First-principles data

a Si vacancy with 2 N in place of 2 C beside it near the interface of nitrided SiO2 on the polar faces of 4H-SiC (3.2 Å into the 4H-SiC from interface 1, the Si face, (0001), of 4H-SiC against nitrided SiO2) was studied in DFT-HSE06 (remark: one site in one model; shallow levels aren't counted; a broken-symmetry spin state), where its stable charge with the Fermi level at the VBM of 4H-SiC equals 0.00 e and its stable charge with the Fermi level at the CBM of 4H-SiC equals -2 e.